{"compound": "InAl3Sb4", "space_group": "R3m", "method": "DFT-r2SCAN", "lowest optical phonon at the zone centre (negative if imaginary) [cm⁻¹]": 35.15, "mean lattice thermal conductivity at 300 K [W/(m K)]": 20.05, "lattice thermal conductivity across the c axis at 300 K [W/(m K)]": 24.22, "mean lattice thermal conductivity at 300 K with a single isotope of each element [W/(m K)]": 20.52}